- hydroxylated (101) face of α-cristobalite SiO2 with 4.9 OH nm⁻² present as single silanols, band of the bend of OH bonded to Si (mixed with the Si-O stretch of OH bonded to Si; motion of the slab's own bonds; the higher in wavenumber of 2 such; 4 modes per cell) at the reacting site before the step O-SiMe3* + WF6 → O-WF5* + SiMe3F (earlier: SiMe3(NMe2) binds at O-H and loses NMe2 as HNMe2), cell covering 1.6 square nanometres: DFT-PBEsol (remark: not checked against measurements; rough, from few k-points) sum of the two in-plane components of the infrared intensity per cell 340 km/mol